Ru(acac)3 adsorbed on Si-precovered Ru(10-15) (5.9 Si/nm²), 1.69 nm² cell, acac: acetylacetonate | r2SCAN+rVV10//rev-vdW-DF2 (remark: the same calculation in rev-vdW-DF2 missed its lab check on clean surfaces; the clean surface was searched harder than the layer; it binds differently on the clean surface) | change in adsorption energy from the clean surface (positive if weaker): 4.18 eV
CH3CH2OH adsorbed on Rh(111) precovered with 1.3 hfac per nm², 1.57 nm² cell, hfac: hexafluoroacetylacetonate | rev-vdW-DF2 (remark: this method missed its lab check on clean surfaces; the clean surface's cell may differ in width) | change in adsorption energy from the clean surface (positive if weaker): -0.47 eV
CH3CH(CH3)OH adsorbed on Mo(110) with a precoverage of 4.5 N(CH3)2 nm⁻², slab cell with a surface area of 1.12 nm² | RPBE//rev-vdW-DF2 (remark: the same calculation in rev-vdW-DF2 missed its lab check on clean surfaces; it binds differently on the clean surface) | change in adsorption energy from the clean surface (positive if weaker): 0.31 eV
OH adsorbed on the Ir(111) surface with 1.9 preadsorbed acetylacetonate ligands per nm², 1.61 nm² cell, acac: acetylacetonate | r2SCAN+rVV10//rev-vdW-DF2 (remark: the same calculation in rev-vdW-DF2 missed its lab check on clean surfaces; the clean surface's cell may differ in width) | change in adsorption energy from the clean surface (positive if weaker): -0.17 eV